Computed values

double perovskite TaYBa2O6(110) in Fm-3m, d_slab = 9.0 Å
functional: r²SCAN
electron affinity (EA): 2.78 eV